formula; case; functional; remark; net number of Rh atoms deposited per unit area per cycle at 100 °C [atoms/nm²]; net number of Rh atoms deposited per unit area per cycle at 200 °C [atoms/nm²]; net number of Rh atoms deposited per unit area per cycle at 300 °C [atoms/nm²]
three-reactant thermal ALD of rhodium on the Rh(211) facet, with a [RhCl(PF₃)₂]2 dose, then an O₂ dose, then a H₂ dose; doses: 10 Pa for 2 s then 100 Pa for 10 s then 100 Pa for 10 s, with 5 s purges; a mean-field microkinetic model on optB88-vdW//rev-vdW-DF2 (worse than guessing on published processes); "this model missed its lab check; every site acts as a step edge in the model; saturation is unsure, as dense layers rebuild the surface; self-limited growth"; 3.3; 7.9; 8.7